Calculated properties

According to r2SCAN+rVV10, the band of the bend of NH bonded to C and Hf (mixed with the rock of CH3 bonded to N; the higher in wavenumber of 2 such; one mode per cell) at the reacting site after the step O-HfCl3* + MeNH2 → O-HfCl2(NHMe)* + HCl (earlier: HfCl4 binds at O-H and loses Cl as HCl) on hydroxylated (101) face of α-cristobalite SiO2 with 4.9 OH nm⁻² present as single silanols (cell covering 1.6 square nanometres) (remark: the product may have lower forms) has a share of the named motion in the band of 61 %.
At the r2SCAN+rVV10 level, the band of the bend of OH bonded to two Al (the 2nd highest in wavenumber of 3 such; 3 modes per cell) at the reacting site after the step Ru(chd)(CO)3 → Ru(chd)(CO)2* + CO (chd = 1,3-cyclohexadiene) on hydroxylated α-Al2O3(0001) with a bridging OH density of 15.3 nm⁻² (cell covering 1.4 square nanometres) (remark: the product may have lower forms; less sure, as it couples to atoms that were held) shows a share of the named motion in the band of 77 %.
According to r2SCAN+rVV10, the band of the bend of OH bonded to Ga (mixed with the bend of OH bonded to Ga and In; bend of OH bonded to two Zn; one mode per cell) at the reacting site after the step O-AlCl2* + H2O → O-AlCl(OH)* + HCl (earlier: AlCl3 monomer binds at O-H and loses Cl as HCl) on amorphous InGaZnO4 with 6.9 OH per nm² (1.2 nm² cell) (remark: one small patch, and a learned potential made the glass; noisy force constants; the product may have lower forms) has a share of the named motion in the band of 52 %.